{"formula": "elementary step CH3NCH* → CH2NCH* + H* at the Al/Ir-terminated (110) surface of IrAl", "xc": "rev-vdW-DF2", "C-H distance in the transition state (breaking bond) [Å]": 1.81, "magnitude of the transition state's imaginary frequency (rigid slab) [cm-1]": 332, "net Bader charge on the adsorbate in the transition state [e]": -0.63, "zero-point correction to the forward barrier [eV]": -0.17}
{"formula": "MoCl2 adsorbed on the (110) facet of tetragonal-phase MoSi2 terminated by molybdenum and silicon", "xc": "r²SCAN+rVV10//rev-vdW-DF2", "remark": "the same calculation in rev-vdW-DF2 missed its lab check", "formation energy (against Mo(s), HCl(g) and H2(g)) [eV]": -2.61}
{"formula": "O vacancy with 2 added H atoms near the amorphous Al2O3/bixbyite In2O3(001) interface", "case": "0.1 angstroms inside the Al2O3 (amorphous) from interface 1", "xc": "HSE", "remark": "one site in one model; a metastable level; the passivant doesn't stay bonded at the defect; includes a wider rearrangement of the stack; its depth differs with its charge; this method missed its lab check", "transition level above valence band of bixbyite In2O3 (+3/+2) [eV]": 2.43}
{"formula": "ceric oxide", "sg": "Fm-3m, no. 225", "case": "isostructural with calcium fluoride", "xc": "r²SCAN", "lattice constant a [Å]": 5.440, "experiment": "a = 5.41 Å (fluorite, X-ray diffraction)"}
{"formula": "indium gallium zinc oxide", "sg": "P2/m, no. 10", "case": "N(O), ordered-cation cell, O site, neighbours 2 Ga + 2 Zn, d_avg = 2.03 Å, M = 2 μB (q = +1), M = 1 μB (q = 0), metastable at q = +1", "xc": "HISS", "remark": "one charge is never the lowest (negative U); such barriers missed their lab check, and real ones can be far lower", "classical capture barrier from the configuration-coordinate curves (electron capture at charge +1) [eV]": 0.63, "Marcus capture barrier (electron capture at charge +1) [eV]": 1.01, "classical capture barrier from the configuration-coordinate curves (hole capture at charge 0) [eV]": 0.02, "Marcus capture barrier (hole capture at charge 0) [eV]": 0.03}
{"formula": "amorphous ZrO2 on amorphous SiO2", "case": "Zr atom (bonded to 6 O at 1.97 to 2.38 Å; 2.8 Å into the amorphous ZrO2 from the interface) in a stack", "xc": "HSE", "remark": "one small model of the interface", "intrinsic-atomic-orbital (IAO) charge of Zr (ground state) [e]": 1.63}
{"formula": "amorphous SiO2 with 4.1 OH per 100 Å² of surface", "case": "reaction O-H* + Ru(tmm)(CO)3 → O-Ru(CO)3(tmm·H)* (Ru(tmm)(CO)3 = tricarbonyl(trimethylenemethane)ruthenium) at a full inhibitor layer of (tert-butyl)(dimethylamino)dimethylsilane (bound by SiMe2(tBu)(NMe2) + H* → SiC6H15* + C2H7N; 2.1 per nm²), less one molecule per cell,, 1.45 nm² slab cell, gas phase at 10 Pa", "xc": "transition-state theory on HSE06-D3(BJ)//r²SCAN+rVV10", "remark": "not checked against measurements; from a constrained structure, not a true saddle; one patch of a glass that a learned potential made; the slab has a lower form; with estimated vibrations", "Arrhenius activation energy of the reaction from the adsorbed state (250 °C) [eV]": 1.20, "log10 of the rate constant of the reaction from the adsorbed state in s⁻¹ (250 °C)": 0.4, "log10 of the reverse rate constant in s⁻¹ (250 °C)": 4.2, "log10 of the forward rate per site in s⁻¹, ignoring the reverse reaction (250 °C)": -7.5}
{"formula": "Al_6 cluster on the clean GaN(10-10) surface", "case": "lowest-energy isomer identified, without surface reaction", "xc": "HSE06+D3(BJ)//r²SCAN+rVV10", "remark": "the same calculation in r2SCAN+rVV10 missed its lab check; a larger cell may hold a lower, longer shape; the flat form isn't level", "binding energy per atom against isolated adatoms (positive if bound) [eV]": 0.71, "binding energy per atom against free atoms (positive if bound) [eV]": 3.75, "energy to split into adsorbed clusters of 4 and 2 atoms [eV]": 1.10}